DFT results

formula & space group & theory & cell volume per atom [Å^3/atom] \\
\hline
Pt4Hf & I4/m & DFT-HSE06 & 16.1 \\